Simulation summary

Compound & Symmetry & System & Method & Remark & Result \\
\hline
Au3In & Pmmn & -1.5% biaxial strain in the (001) plane & MACE-MPA-0 (machine-learned potential) & - & strain energy per atom 1.914 meV atom⁻¹; average in-plane stress (tensile positive) -1.085 GPa \\
GaAl$_{2}$InPAs$_{3}$ & Pm & - & DFT-PBEsol & - & highest Gamma-point phonon wavenumber of the calculated cell 415.1 cm^-1; mixing energy relative to GaAl$_{3}$PAs$_{3}$ and GaIn$_{3}$PAs$_{3}$ in the Pmm2 structure 5.431 meV atom⁻¹ \\
Ti4WRu3 & P4/mmm & - & MACE-MPA-0 (machine-learned potential) & - & lowest optical-branch frequency at the BZ center (negative for an imaginary mode) 69.77 cm^-1 \\
InB3N3As & P3m1 & - & DFT-r2SCAN & - & lowest optical-branch frequency at the BZ center (negative for an imaginary mode) 14.39 cm^-1 \\
Hf$_{6}$PtAl$_{2}$ & P$\bar{6}$2m & -1% biaxial strain in the (11-20) plane & DFT-r2SCAN & without LO-TO splitting & ω$_{max}$(Γ) 326 cm^-1 \\
HfPd$_{2}$Al & I4/mmm & - & PBEsol+DMFT & - & largest paramagnetic-state d-shell local moment at long times 0.020 Bohr magnetons; largest instantaneous d-shell magnetic moment 0.786 Bohr magnetons; quasiparticle mass enhancement factor m*/m$_{b}$ 1.014 \\
Cu$_{2}$ZnSiSSe$_{3}$ & Cm & - & r²SCAN+D3(BJ) & - & average volume per atom 19.9 Å^3/atom \\
WTaNb$_{2}$C$_{2}$ & P3m1 & - & DFT-PBEsol & - & electronic DOS in a window of about ±0.2 eV centered on the Fermi energy 0.353 states/eV per atom; G$_{H}$ 133.7 GPa; Young's modulus (Voigt–Reuss–Hill average) 343.3 GPa; elastic tensor component C$_{11}$ 480.0 GPa; elastic tensor component C$_{12}$ 155.3 GPa; elastic tensor component C$_{13}$ 156.7 GPa \\